AgCuF6 (R-3), (11-20) surface, 7.9 Å film by hybrid DFT (HSE06) (remark: doubtful: it includes the strain energy of another functional's geometry) → surface formation energy 0.56 J m⁻²
Ti<sub>5</sub>Mo<sub>3</sub>(110) slab (P4/mmm, #123), film thickness 4.5 Å by DFT (LDA) (remark: doubtful: it includes the strain energy of another functional's geometry) → surface formation energy 2.35 J m⁻²
LaRuGe(100) slab (P4/nmm, #129), film thickness 4.3 Å by r²SCAN+SOC (remark: doubtful: it includes the strain energy of another functional's geometry) → surface formation energy 1.21 J m⁻²
ordered Zr<sub>0.5</sub>Ti<sub>0.5</sub>Si(100) slab (Pmn2<sub>1</sub>, #31), film thickness 3.7 Å by MACE-MPA-0 (machine-learned potential) → surface formation energy 1.85 J m⁻²